Simulation summary

## In3AsS3 (R3m)
r²SCAN+rVV10 results
density: 4.84 g/cm³
energy above competing phases: 376 meV/atom
cohesive energy: 3.17 eV/atom

## AgMg2AlS4 (I-42m)
r²SCAN+rVV10 results
density: 2.98 g/cm³
energy above competing phases: 24 meV/atom
cohesive energy: 4.13 eV/atom

## intermetallic Fe8Ga2Sn (C2/m)
r2SCAN meta-GGA results
density: 8.17 g/cm³
energy above competing phases: 82 meV/atom
cohesive energy: 4.22 eV/atom
states at Fermi level: 0.46 per eV per atom

## BaLa2PdO5 (barium lanthanum palladium oxide) (P4/mbm)
r2SCAN meta-GGA results
density: 7.10 g/cm³
energy above competing phases: -30 meV/atom
cohesive energy: 6.02 eV/atom

## diopside (CaMgSi2O6) (C2/c)
r2SCAN meta-GGA results
density: 3.27 g/cm³
energy above competing phases: -16 meV/atom
cohesive energy: 6.21 eV/atom
experiment: density 3.25 g/cm³ (diopside, monoclinic)

## CdSn2As2 (cadmium tin arsenide) (R-3m)
r²SCAN+rVV10 results
density: 6.85 g/cm³
energy above competing phases: 40 meV/atom
cohesive energy: 2.98 eV/atom
states at Fermi level: 0.26 per eV per atom

## NiV2Te2O10 (P-1)
r²SCAN+U results
density: 5.35 g/cm³
energy above competing phases: -9 meV/atom

## Cu2CdSiSeS3 (Cm)
r2SCAN meta-GGA results
density: 4.64 g/cm³
energy above competing phases: 14 meV/atom
cohesive energy: 3.70 eV/atom

## sulphotsumoite (Bi3Te2S)
r²SCAN+rVV10 results
density: 7.82 g/cm³
energy above competing phases: 53 meV/atom
cohesive energy: 2.85 eV/atom
states at Fermi level: 0.03 per eV per atom
experiment: density 8.13 g/cm³ (sulphotsumoite, calculated from cell, X-ray)

## corundum-type Ti2O3 (R-3c)
r2SCAN meta-GGA results
density: 4.63 g/cm³
energy above competing phases: -21 meV/atom
cohesive energy: 6.74 eV/atom
states at Fermi level: 0.22 per eV per atom
experiment: density 4.53 g/cm³ (298 K), cohesive energy 6.666 eV per atom

## CF-type CaAl2O4
r2SCAN meta-GGA results
density: 4.00 g/cm³
energy above competing phases: 32 meV/atom
cohesive energy: 6.24 eV/atom
experiment: CaAl2O4 (krotite, P21/c): density 2.94 g/cm³

## CeMgPd (P-62m)
r2SCAN meta-GGA results
density: 6.44 g/cm³
cohesive energy: 3.86 eV/atom